When an O atom (of a hydroxyl; neighbours Ga at 1.88 Å (which has 4 O), Ga at 2.08 Å (5 O); H at 0.977 Å; 0.98 Å from the defect) at interstitial H (charge +1; as a hydroxyl; nearest metals Ga at 2.4 Å, Ga at 2.5 Å, Ga at 2.5 Å, Ga at 2.7 Å and Ga at 2.8 Å) in glassy Ga2O3 is calculated with r2SCAN (remark: such values missed their lab check; a learned potential made the glass), the ¹⁷O quadrupole coupling constant (C_Q) is 6.30 MHz and the EFG asymmetry parameter η is 0.63.
When N on Si's site next to interstitial O in diamond cubic Si (Fd-3m) (charge +1, atom: N with 4 Si at 1.93 to 2.08 Å, part of the defect) is calculated with r2SCAN ΔSCF (remark: such values missed their lab check; one k-point can split like atoms by about 0.3 eV; less sure, as charge may have moved towards the hole), the N 1s core-level binding energy shift relative to substitutional N on the Si site in charge state -1 is 2.08 eV and the core-hole screening contribution to the N 1s binding-energy shift with respect to substitutional N_Si with charge -1 is -0.24 eV.
We ran harmonic transition-state theory on RPBE//rev-vdW-DF2 on HCOOH(ads) → CHOH(ads) + O(ads) on Rh(111) at a Cl precoverage of 6.0 nm⁻² (1.01 nm² cell) and found that its log₁₀(k_−1/s⁻¹), reverse step, per site with θ = 1 for each reacting adsorbate, T = 300 °C is 5.3 and its log10 of the probability of reaction per impinging gas molecule at 300 °C, provided the layer does not block it is -21.5.
We ran PBEsol + harmonic transition-state theory on rescaled r2SCAN geometries and vibrations on H hopping between interstitial positions in V2N (P-31m) (no tunneling, in the fastest direction, within the (001) plane, under 1 bar of H2, as if the solution stayed dilute and no compound formed) (remark: not checked against measurements; reaching this path from the most stable site may cost more) and found that its log10 P (permeability in atoms/m/s, T = 800 °C) is 16.4.
We ran HSE06 (partly with r2SCAN force constants) + T-matrix and Boltzmann transport on Ta on Si's site in 3C-SiC (F-43m) (charge +1, no free-carrier scattering, 1e20 defects/cm³) (remark: the same calculation in r2SCAN missed its lab check on dopants that give free carriers; the defect's scattering is probably a little low; from a small supercell, whose images affect the defect strongly) and found that its phonon heat conductivity at a temperature of 200 K is 201 W/m-K, its phonon heat conductivity at a temperature of 400 K is 145 W/m-K and its phonon heat conductivity at a temperature of 600 K is 111 W/m-K.
When Fe replacing Ti at the 180° (100) DW in tetragonal-phase BaTiO3 (with a and b clamped to SrTiO3, charge -1, defect at (0.5, 0.5, 0.5) of the non-polar parent's cell, one defect per 65 Å² of wall) is calculated with HSE06 on r2SCAN+rVV10 geometries (remark: not checked against measurements; uncorrected for its images' field, which can attract the wall), the defect–domain-wall binding energy (positive = attractive) is 0.012 eV and the unsigned energy difference of the defect between the two domains is 0.000 eV.
We ran transition-state theory on optB88-vdW//r2SCAN+rVV10 on the reaction RuCpEt(CO)2 → Ru(C5H5)(CO)2* + Et* (RuCpEt(CO)2 = dicarbonyl(cyclopentadienyl)(ethyl)ruthenium) on Cu2O(100) with 5.6 bridging OH per 100 Å² (model for the native oxide on copper) (1.43 nm² cell, gas at 10 Pa) (remark: r2SCAN+rVV10 missed its lab check on sticking probabilities; the path runs on past a lower product; the product can fall back, so it assumes a further step that takes 1 s; the saddle covers only part of the step; with estimated vibrations) and found that its log10 of the net turnover frequency in s⁻¹ at 150 °C, neglecting competing reactions is -19.3, its log10 of the net turnover frequency in s⁻¹ at 250 °C, neglecting competing reactions is -18.4, its log10 of the net turnover frequency in s⁻¹ at 350 °C, neglecting competing reactions is -17.8 and its log10 of the net turnover frequency in s⁻¹ at 450 °C, neglecting competing reactions is -17.4.
When interstitial N in rutile SnO2 (P42/mnm) (with the pure elements as reservoirs) is calculated with HSE06 (remark: a lower state may be missing; not checked against measurements), the defect formation energy E^f for a mid-gap Fermi level is 4.87 eV, the most stable charge state with the Fermi level at midgap is 2 e, the formation energy at the VBM for charge state +3 is 0.95 eV, the formation energy at the VBM for charge state +2 is 2.01 eV, the formation energy at the VBM for charge state +1 is 3.63 eV and the formation energy at the VBM for charge state 0 is 5.40 eV.
When thermal ALD of MoSi2 on Si-terminated tetragonal MoSi2(112) from Mo(C6H6)2, then Si3H8 (doses: 10 Pa for 2 s then 100 Pa for 10 s, with 5 s purges) is calculated with a mean-field microkinetic model on r2SCAN+rVV10//rev-vdW-DF2 (worse than guessing on published processes) (remark: this model missed its lab check; the model has no sink for the precursor's carbon, so any that stays limits growth; saturation is unsure, as dense layers rebuild the surface; no growth of MoSi2, with solid SiC favoured; that may be false, as this functional puts deposition too far uphill; not yet steady; the lack of growth may be false, as a ligand can't leave in the model), the net Mo GPC at 300 °C is 0.019 atoms/nm² and the net Si GPC at 300 °C is 0.039 atoms/nm².
When the gas-phase protolysis SiCl(CH3)3 + HI → SiI(CH3)3 + HCl is calculated with PBE0-D3(BJ)//ωB97X-D3(BJ), the enthalpy change of the reaction at 298 K is 12.0 kJ/mol.
When vacancy-mediated Ge diffusion on the Ti sublattice in C54 TiSi2 (Fddd) (path: the lowest for long-range travel along one line) is calculated with PBEsol (remark: a rival form or path lies close; not checked against measurements), the volume of migration, defined as +∂Em/∂p is 12.3 Å3, the strain derivative of the migration barrier for biaxial strain in the (001) plane (tensile positive) is -173 meV/% and the strain derivative of the migration barrier for uniaxial stress along [100] (tensile strain positive) is -44 meV/%.
When a ferroelectric Pca2_1 HfO2(001) film sandwiched between Ta(110) electrodes under short-circuit conditions (8 cation planes thick, bcc Ta strained to fit the film, abrupt single-domain model, polarization counted from cubic fluorite) is calculated with RPBE on r2SCAN+rVV10 geometries (remark: the same calculation in HSE06 missed its lab check), the electron SBH at the interface on the tail side of the polarization vector is 1.30 eV, the electron barrier height for polarization directed toward the interface is 1.77 eV, the hole Schottky barrier height with polarization pointing away from the interface is 3.30 eV and the depth of the valence-band maximum below the electrode Fermi level (P toward the interface) is 2.83 eV.
When oxygen vacancy (V_O) in the vicinity of the Al2O3/Al0.25Ga0.75N(0001) interface (0.8 Å into the amorphous Al2O3 from interface 1, the Ga face, (0001), of Al0.25Ga0.75N against Al2O3, at a site bonded to 2 Al + 1 Ga) is calculated with r2SCAN (remark: one site in one model; a metastable level in HSE06; the same calculation in HSE06 missed its lab check), the E(+1/0) − EV, with EV of Al0.25Ga0.75N is 1.74 eV.
When an Os substitutional on Hf in m-HfO2 (in its lowest form at each charge) is calculated with HSE06 (remark: not checked against measurements), the relaxation volume of the defect with charge +1, electron chemical potential at the VBM is -1.7 Å3 and the relaxation volume at charge +1, Fermi level at the bottom of the conduction band is -1.6 Å3.
When the gas-phase dissociative electron attachment e⁻ + ZrCpCl3 → ZrCpCl2⁻ + Cl is calculated with ωB97M-V//ωB97X-D3(BJ) (remark: not checked against measurements; a ground state's spin is unsure), the Eth (thermochemical, 0 K) is 3.78 eV.
We ran rev-vdW-DF2 on splitting of chemisorbed SiCl2F2 into adsorbed SiClF2 and a chlorine adatom on Si-terminated NiSi2(111) (remark: this method missed its lab check) and found that its transition-state energy relative to the adsorbed reactant is 0.62 eV and its transition-state energy referenced to the vapor-phase reactant is 0.30 eV.
We ran LAK on r2SCAN geometries on an O atom (bonded to 2 In and 2 Zn; 2.66 Å from the defect) at an O vacancy holding two H (charge 0; as two H on metals; the missing O was bonded to 1 In and 3 Zn; nearest metals Zn at 1.9 Å, Zn at 1.9 Å, In at 2.1 Å, Zn at 2.2 Å and In at 3.6 Å) in amorphous mixed oxide of indium, gallium and zinc in the atomic proportions 5:1:6 (remark: such values missed their lab check; a learned potential made the glass) and found that its ¹⁷O quadrupole coupling constant (C_Q) is 1.43 MHz.
When the isolated neutral Kr–Ru diatomic system (lowest electronic state found) is calculated with scalar-relativistic r2SCAN, the energy of the next electron configuration found above the lowest at 2.6 Å separation is 0.11 eV, the energy of the next electron configuration found above the lowest at 2.8 Å separation is 0.10 eV, the energy of the next electron configuration found above the lowest at 3 Å separation is 0.07 eV and the energy of the next electron configuration found above the lowest at 3.25 Å separation is 0.05 eV.
We ran HSE06 + Boltzmann transport with a constant mean free path on Os (P63/mmc) (r2SCAN structure) (remark: the same calculation in r2SCAN missed its lab check; the mean Hall coefficient's sign depends on the scattering that is assumed) and found that its ordinary RH at 295 K (H ∥ a, low-field limit, negative if electron-like) is 0.120 ×10⁻¹⁰ m³/C, its low-field ordinary Hall coefficient RH at 295 K for B ∥ c is -0.518 ×10⁻¹⁰ m³/C and its orientation-averaged normal Hall coefficient at 295 K (low field, negative for n-type conduction) is -0.093 ×10⁻¹⁰ m³/C.
When an isolated pair of neutral V and Pd atoms (lowest electronic state found, spin-unrestricted) is calculated with scalar-relativistic r2SCAN, the ⟨S²⟩ at 2 Å is 3.91.
When the surface reaction cyclo[C(CC)CHCHC(CH)CHCH](ads) → cyclo[C(C)CHCHC(CC)CHCH](ads) + H(ads) on Ru(0001) is calculated with r2SCAN+rVV10//rev-vdW-DF2 (remark: not checked against measurements), the ΔE_rxn (species adsorbed separately) is -0.22 eV.
We ran B2GP-PLYP-D3(BJ)//ωB97X-D3(BJ) on the gas-phase dissociation (CH2SiH2)2 → C2H7Si2 (SMILES [CH]1[SiH2]C[SiH2]1) + H (parent molecule: 1,3-disilacyclobutane) (remark: not checked against measurements) and found that its bond dissociation energy at 0 K is 4.11 eV.
We ran optB88-vdW on rev-vdW-DF2 geometries on an ordered monolayer of the phosphonic acid C6H7O3P (R-PO(OH)2 → RPO3* + H2, R = phenyl) on bare Cu(111) surface (3.64 molecules per nm², 1 per cell) (remark: not checked against measurements; noisy by about 0.05 eV) and found that its φ (uncoated substrate) is 5.08 eV.
We ran rev-vdW-DF2 on the dissociation of SiClOC(CH3)(CHC(CH3)(O))* into acac* and SiCl* on Si-terminated CoSi2(111) (acac: acetylacetonate) (remark: not checked against measurements) and found that its ΔE_rxn (species adsorbed separately) is 0.48 eV.